r2SCAN+rVV10 predicts that a film of chalcopyrite MgGeP2 (001) on tetragonal ZnSnP2 (100) has a d_min across the interface of 2.32 angstrom.